First-principles data

crystal; symmetry; method; result
Rb3PuF7; Cm; r2SCAN; "VB1–VB2 splitting in the spin channel of the VBM 0.00 eV; absolute energy difference between the majority- and minority-spin VBMs 1.89 eV"
RaLuFe4O7; P1; r²SCAN+U; VB1–VB2 splitting in the spin channel of the VBM 0.10 eV
MgCoSiO4; Pnma; r²SCAN+U; VB1–VB2 splitting in the spin channel of the VBM 0.00 eV
TlRuH2F8; C2/m; r²SCAN+rVV10; VB1–VB2 splitting in the spin channel of the VBM 0.24 eV
MgZnPdF6; P-31c; r2SCAN; VB1–VB2 splitting in the spin channel of the VBM 0.00 eV
CrVO4-type titanium(III) phosphate; -; r²SCAN+U; VB1–VB2 splitting in the spin channel of the VBM 0.00 eV
KEuPO4; Pnma; r2SCAN; VB1–VB2 splitting in the spin channel of the VBM 0.00 eV
RbKCuCl4; P21/m; r²SCAN+rVV10; VB1–VB2 splitting in the spin channel of the VBM 0.03 eV
BaGd2Sc2O7; P42/mnm; r2SCAN; VB1–VB2 splitting in the spin channel of the VBM 0.00 eV
C7H5CuN5O3; P-1; r²SCAN+rVV10; VB1–VB2 splitting in the spin channel of the VBM 0.11 eV
KCoNpCl6; P312; r²SCAN+U+rVV10; VB1–VB2 splitting in the spin channel of the VBM 0.05 eV
BaRhSbO6; P312; r2SCAN; VB1–VB2 splitting in the spin channel of the VBM 0.40 eV